Computed values

[HSE06] zircon-type yttrium phosphate: high-frequency dielectric constant = 3.01, optical refractive index = 1.74, birefringence Δn = 0.097, sub-gap reflectivity R = 0.072, electronic polarizability = 6.88 Å³ per formula unit; vs lab value: refractive index = 1.72, size of the birefringence = 0.095 (xenotime, at 589 nm)
[HSE06] Bi₂CuFeO₆ (R3): high-frequency dielectric constant = 9.28, optical refractive index = 3.05, birefringence Δn = 0.122, sub-gap reflectivity R = 0.256, electronic polarizability = 21.2 Å³ per formula unit
[HSE06] Al₅Bi₃O₁₂ (Ia3̄d): high-frequency dielectric constant = 4.38, optical refractive index = 2.09, birefringence Δn = 0.000, sub-gap reflectivity R = 0.125, electronic polarizability = 29.2 Å³ per formula unit
[r2SCAN and r2SCAN+rVV10] Ge₇SnTe₈ (R3m): high-frequency dielectric constant = 36.4, ε_0 − ε_∞ = 46.2, optical refractive index = 6.04, birefringence Δn = 0.631, sub-gap reflectivity R = 0.512, electronic polarizability = 98.3 Å³ per formula unit
[HSE06] CuF₁₁NaZr₂ (P1̄): high-frequency dielectric constant = 2.17, optical refractive index = 1.47, birefringence Δn = 0.018, sub-gap reflectivity R = 0.037, electronic polarizability = 14.1 Å³ per formula unit
[HSE06] F₆GaHfIn (C2): high-frequency dielectric constant = 2.63, optical refractive index = 1.62, birefringence Δn = 0.068, sub-gap reflectivity R = 0.056, electronic polarizability = 15.0 Å³ per formula unit
[HSE06] BaF₅Mo (C2/c): high-frequency dielectric constant = 2.15, optical refractive index = 1.47, birefringence Δn = 0.013, sub-gap reflectivity R = 0.036, electronic polarizability = 9.08 Å³ per formula unit
[HSE06] HgK₂O₂ (I4/mmm): high-frequency dielectric constant = 2.85, optical refractive index = 1.69, birefringence Δn = 0.208, sub-gap reflectivity R = 0.065, electronic polarizability = 9.65 Å³ per formula unit
[HSE06] AgZn2GaSe4 (I-42m): high-frequency dielectric constant = 6.53, optical refractive index = 2.56, birefringence Δn = 0.007, sub-gap reflectivity R = 0.191, electronic polarizability = 29.4 Å³ per formula unit
[HSE06] lead sesquioxide (Pb₂O₃) (Cmcm): high-frequency dielectric constant = 6.12, optical refractive index = 2.47, birefringence Δn = 0.161, sub-gap reflectivity R = 0.180, electronic polarizability = 11.3 Å³ per formula unit
[r2SCAN and r2SCAN+rVV10] silicon phosphide (SiP) (R3̄m): high-frequency dielectric constant = 8.92, ε_0 − ε_∞ = 0.67, optical refractive index = 2.99, birefringence Δn = 0.504, sub-gap reflectivity R = 0.248, electronic polarizability = 7.09 Å³ per formula unit
[r2SCAN and r2SCAN+rVV10] arsenic triselenide (As₂Se₃) (P2₁/m) (remark: has imaginary modes): high-frequency dielectric constant = 20.2, optical refractive index = 4.49, birefringence Δn = 1.555, sub-gap reflectivity R = 0.404, electronic polarizability = 24.7 Å³ per formula unit, maximum polar-mode LO frequency ω_LO = 256 cm-1; vs lab value: As2Se3 (amorphous): refractive index = 2.7789 (at 10000 nm); As2Se3 (phase not stated): electronic permittivity = 10.5 (along a, 300 K)
[r²SCAN] ZnAl2Se2S2 (C2): high-frequency dielectric constant = 5.18, ε_0 − ε_∞ = 2.73, optical refractive index = 2.28, birefringence Δn = 0.027, sub-gap reflectivity R = 0.152, electronic polarizability = 21.9 Å³ per formula unit
[r2SCAN and HSE06] AgAu₂O₄ (I4₁/a): high-frequency dielectric constant = 8.93, ε_0 − ε_∞ = 3.29, optical refractive index = 2.99, birefringence Δn = 0.230, sub-gap reflectivity R = 0.249, electronic polarizability = 15.7 Å³ per formula unit
[r²SCAN] CaMo₂O₈Sr (I4̄m2): high-frequency dielectric constant = 3.11, ε_0 − ε_∞ = 4.90, optical refractive index = 1.76, birefringence Δn = 0.090, sub-gap reflectivity R = 0.076, electronic polarizability = 18.8 Å³ per formula unit
[r2SCAN+U and HSE06] NiCr2TiO6 (R3): high-frequency dielectric constant = 5.31, ε_0 − ε_∞ = 8.83, optical refractive index = 2.30, birefringence Δn = 0.026, sub-gap reflectivity R = 0.156, electronic polarizability = 13.9 Å³ per formula unit
[HSE06] B₂Ga₂K₂O₇ (P321): high-frequency dielectric constant = 2.45, optical refractive index = 1.57, birefringence Δn = 0.072, sub-gap reflectivity R = 0.049, electronic polarizability = 14.4 Å³ per formula unit
[r2SCAN and r2SCAN+rVV10] BaF₈O₂V₂ (P1̄): high-frequency dielectric constant = 2.72, ε_0 − ε_∞ = 4.89, optical refractive index = 1.65, birefringence Δn = 0.045, sub-gap reflectivity R = 0.060, electronic polarizability = 14.8 Å³ per formula unit
[r²SCAN] Ga₄GeS₇ (Pc): high-frequency dielectric constant = 5.47, ε_0 − ε_∞ = 5.73, optical refractive index = 2.34, birefringence Δn = 0.151, sub-gap reflectivity R = 0.161, electronic polarizability = 39.6 Å³ per formula unit
[HSE06] Ca₃Cl₃P (Pm3̄m): high-frequency dielectric constant = 3.87, optical refractive index = 1.97, birefringence Δn = 0.000, sub-gap reflectivity R = 0.106, electronic polarizability = 21.1 Å³ per formula unit
[HSE06] tetrarooseveltite (bismuth arsenate): high-frequency dielectric constant = 4.70, optical refractive index = 2.17, birefringence Δn = 0.035, sub-gap reflectivity R = 0.136, electronic polarizability = 10.0 Å³ per formula unit; vs lab value: refractive index = 2.2 (β, at 589 nm, only one index listed)
[HSE06] I₆K₂O₁₈Ti (R3̄): high-frequency dielectric constant = 3.88, optical refractive index = 1.97, birefringence Δn = 0.023, sub-gap reflectivity R = 0.107, electronic polarizability = 49.0 Å³ per formula unit
[HSE06] AgS₄ScSn (Imma): high-frequency dielectric constant = 6.94, optical refractive index = 2.63, birefringence Δn = 0.025, sub-gap reflectivity R = 0.202, electronic polarizability = 24.7 Å³ per formula unit
[HSE06] CoMg₁₄MnO₁₆ (P4/mmm): high-frequency dielectric constant = 3.18, optical refractive index = 1.78, birefringence Δn = 0.015, sub-gap reflectivity R = 0.079, electronic polarizability = 30.4 Å³ per formula unit
[HSE06] ilmenite-type MgMnO₃: high-frequency dielectric constant = 4.97, optical refractive index = 2.23, birefringence Δn = 0.328, sub-gap reflectivity R = 0.145, electronic polarizability = 6.57 Å³ per formula unit
[HSE06] BiCaCuS₃ (P2₁/m): high-frequency dielectric constant = 7.48, optical refractive index = 2.73, birefringence Δn = 0.373, sub-gap reflectivity R = 0.216, electronic polarizability = 21.8 Å³ per formula unit
[HSE06] C12H8MnN4S2 (C2/c): high-frequency dielectric constant = 3.21, optical refractive index = 1.79, birefringence Δn = 0.322, sub-gap reflectivity R = 0.081, electronic polarizability = 31.9 Å³ per formula unit
[HSE06] BiInO₈Ta₂ (P1̄): high-frequency dielectric constant = 4.90, optical refractive index = 2.21, birefringence Δn = 0.078, sub-gap reflectivity R = 0.143, electronic polarizability = 20.7 Å³ per formula unit
[r2SCAN and r2SCAN+rVV10] Bi₄SnTe₇ (P3̄m1): high-frequency dielectric constant = 27.3, ε_0 − ε_∞ = 78.1, optical refractive index = 5.23, birefringence Δn = 0.983, sub-gap reflectivity R = 0.461, electronic polarizability = 88.6 Å³ per formula unit
[HSE06] La2PdO2 (I4/mmm): high-frequency dielectric constant = 15.6, optical refractive index = 3.95, birefringence Δn = 1.835, sub-gap reflectivity R = 0.355, electronic polarizability = 20.5 Å³ per formula unit
[r2SCAN+U and HSE06] MnMoO₆Ta (P4₂nm): high-frequency dielectric constant = 6.22, ε_0 − ε_∞ = 54.2, optical refractive index = 2.49, birefringence Δn = 0.101, sub-gap reflectivity R = 0.183, electronic polarizability = 15.8 Å³ per formula unit
[HSE06] Ca₂NPZn (P2₁/m): high-frequency dielectric constant = 6.80, optical refractive index = 2.61, birefringence Δn = 0.269, sub-gap reflectivity R = 0.199, electronic polarizability = 14.7 Å³ per formula unit